Calculated properties

At the r2SCAN level, an O atom (bonded to 1 In and 2 Ga; 2.85 Å from the defect) at an O vacancy holding one H (charge +1; as H on metal; the missing O was bonded to 1 In, 2 Ga and 1 Zn; nearest metals Ga at 1.9 Å, Ga at 2.2 Å, In at 2.3 Å, Zn at 2.5 Å and Ga at 3.0 Å) in reduced-density amorphous InGaZnO4 (ρ = 4.75 g cm⁻³) (remark: such values missed their lab check; a learned potential made the glass) shows a C_Q(¹⁷O) of 5.19 MHz and a quadrupolar asymmetry parameter ηQ of 0.33.